Calculated properties

orthorhombic ZrZnIn (Amm2, No. 38) by r²SCAN => reflectance at a wavelength of 450 nm 47 %, reflectance at a wavelength of 550 nm 47 %, reflectance at a wavelength of 633 nm 46 %, reflectance at a wavelength of 650 nm 47 %
monoclinic CaMnTi(PO4)3 (Cc, No. 9) by r²SCAN+U => number of electrons in occupied 3d states per Mn atom 4.8, Mn 3d-band center vs. VBM (occupied states) -3.89 eV, number of electrons in occupied 3d states per Ti atom 1.9, Ti 3d-band center vs. VBM (occupied states) -5.11 eV, number of electrons in occupied 3p states per P atom 1.0, P 3p-band center vs. VBM (occupied states) -6.21 eV